{"formula": "(100) HfF4", "case": "ligand transfer F* + Si(CH3)3(NMe2) → NMe2* + SiF(CH3)3, which hands NMe2 to a top Hf atom (originally bonded to 6 F), 1.52 nm² surface cell", "xc": "r2SCAN+rVV10", "length of the new N-Hf bond in the product [Å]": 1.98}